DFT results

amorphous SiO2 with 4.1 OH per nm², carrying the product of O-H* + RuCp2 → O-Ru(C5H5)* + CpH, reaction Ru(C5H5)* + H2 → RuH* + CpH, 1.45 nm² supercell, gas pressure 10 Pa | transition-state theory on optB88-vdW//r²SCAN+rVV10 (remark: not checked against measurements; a lower path may exist; a structure isn't fully relaxed; one patch of a glass that a learned potential made; the precursor's own reaction is doubtful; the slab has a lower form) | Arrhenius activation energy of the reaction from the adsorbed state at 250 °C: 1.28 eV | log k (base 10, k in s⁻¹) for the surface reaction from the adsorbed state at 250 °C: 0.1 | common logarithm of the rate coefficient for the reverse process (per second) at 250 °C: 5.6 | base-10 logarithm of the per-site forward rate in s⁻¹ at 250 °C, assuming no reverse reaction: -7.8